Calculated properties

When Sn3Pt4La2Sb (P-4m2) is calculated with r²SCAN, the Sb 5p electron count per atom (filled states) is 3.3 and the occupied Sb 5p band center relative to the Fermi level is -4.24 eV.
When Y2SiO4S (Pbcm) is calculated with r²SCAN, the average QTAIM atomic volume of Y is 12.8 Å³, the average QTAIM atomic volume of Si is 2.7 Å³, the average QTAIM atomic volume of O is 13.8 Å³ and the average QTAIM atomic volume of S is 28.3 Å³.
When GaRu2B (Cmcm) is calculated with r²SCAN, the reflectivity (450 nm) is 52 %, the reflectivity (550 nm) is 50 %, the reflectivity (633 nm) is 53 % and the reflectivity (650 nm) is 52 %.
When Cu2Pt3Pd (Fddd) is calculated with r²SCAN, the computed electronic band gap E_g with SOC included is 0.00 eV.
When IrCuCsS3 (P21/m) is calculated with r²SCAN, the V/N is 22.7 Å^3/atom.
When KGdCO3F2 (Fddd) is calculated with r²SCAN, the on-site magnetic moment m_Gd is 6.86 μB.
We ran r²SCAN shifted to the HSE06 gap on BiCa4AsO (I4mm) and found that its computed onset energy in excess of the band gap E_g is 0.20 eV, its E_onset (direct absorption, α = 10/μm) is 2.58 eV, its direct contribution to the absorption coefficient at 589 nm is 4.8 per μm and its ideal solar cell efficiency for a 0.5 μm thick absorber with direct absorption only is 20.9 %.
We ran r²SCAN+U+rVV10 on VYRbBr6 (P-31c) and found that its Curie temperature is 0.81 K, its mean-field ordering temperature is 1.6 K, its Θ_CW is 1.6 K and its energy span of the magnon dispersion is 0.42 meV.
We ran r²SCAN+rVV10 shifted to the HSE06 gap on MgGa2Te2Se2 (P1) and found that its computed onset energy in excess of the band gap E_g is 0.11 eV, its E_onset (direct absorption, α = 10/μm) is 2.95 eV, its direct contribution to the absorption coefficient at 589 nm is 0.00 per μm and its ideal solar cell efficiency for a 0.5 μm thick absorber with direct absorption only is 10.6 %.
We ran r²SCAN on W6VTa (P4/mmm) and found that its average QTAIM atomic volume of Ta is 13.7 Å³, its average QTAIM atomic volume of V is 10.2 Å³ and its average QTAIM atomic volume of W is 17.0 Å³.
We ran r²SCAN on Ba2Ho(BO3)2Cl (P21/m) and found that its Pugh's ratio B/G is 2.32, its v_l is 4.86 km/s, its transverse sound velocity is 2.54 km/s, its average sound velocity is 2.84 km/s, its Debye temperature θ_D is 337 K and its κ_L,min is 0.88 W m⁻¹ K⁻¹.
We ran r²SCAN on GaPd2Sb (P21/c) and found that its DOS at the Fermi level is 0.29 per eV per atom.
When Cs4NpO5 (I4) is calculated with r²SCAN+rVV10, the energy above the convex hull is 49 meV per atom, the atomisation energy per atom is 4.55 eV atom⁻¹, the mass density is 6.09 g/cm3 and the ΔH_f (incl. SOC) is -2.349 eV atom⁻¹.
We ran r²SCAN on Rh3NdC (Pm-3m) and found that its DOS at the Fermi level is 0.13 per eV per atom.
We ran r²SCAN on SnInNi2 (Pmmn) and found that its unscreened Drude plasma frequency ħω_p is 6.77 eV, its unscreened plasma energy (minimum over polarisation directions) is 5.29 eV, its lowest plasmon excitation energy is 14.07 eV, its LSPR quality factor −ε′/ε″ (λ = 633 nm) is 0.69, its solar absorptivity of the opaque material is 34 % and its VLT (10 nm film) is 37 %.
We ran r²SCAN+U shifted to the HSE06 gap on MoNbPaO6 (P-31c) and found that its computed onset energy in excess of the band gap E_g is 0.00 eV, its E_onset (direct absorption, α = 10/μm) is 1.58 eV, its direct contribution to the absorption coefficient at 589 nm is 12 per μm and its ideal solar cell efficiency for a 0.5 μm thick absorber with direct absorption only is 32.9 %.
When Pd5Te (phase not stated) is measured, the band gap is 0 eV (a metal, no gap). When Pd5Te (Cmmm) is calculated with r²SCAN, the computed band gap is 0.00 eV.
We ran r²SCAN on GaRh4Sr2Sb3 (P-4m2) and found that its Fermi-level DOS including spin-orbit effects is 0.66 per eV per atom.
We ran r²SCAN on PtIr3B3 (R-3) and found that its EFG tensor eigenvalue V_zz for B is 1.04 ×10²¹ V/m², its asymmetry parameter η of the B EFG tensor is 0.45, its absolute value of the nuclear quadrupole coupling constant of boron is 1.02 MHz and its highest-frequency B NQR line is 0.529 MHz.
We ran r²SCAN on Fe5Mn7Sc (Cm) and found that its average net Bader charge per Sc atom is 1.57 e, its average net Bader charge per Mn atom is 0.10 e and its average net Bader charge per Fe atom is -0.46 e.
When RhVNb2 (P42/mmc) is calculated with r²SCAN, the ρλ product along the least favorable axis is 21.1 ×10⁻¹⁶ Ω m².
We ran r²SCAN on GaNi2Y2 (Cmmm) and found that its unscreened Drude plasma frequency ħω_p is 4.50 eV, its unscreened plasma energy (minimum over polarisation directions) is 3.03 eV, its lowest plasmon excitation energy is 13.78 eV, its LSPR quality factor −ε′/ε″ (λ = 633 nm) is 0.32, its solar absorptivity of the opaque material is 39 % and its VLT (10 nm film) is 28 %.
When Ga3AgPt4Sr2 (P-4m2) is calculated with r²SCAN, the width of the photon-energy range with hyperbolic dispersion is 0.00 eV and the mean imaginary dielectric constant ε₂ due to interband transitions at wavelengths of 800 to 2500 nm is 45.
When Hf2FeNi (P4/mmm) is calculated with r²SCAN, the spectral position of the reflectivity minimum is 440 nm and the reflectance at the dip is 42 %.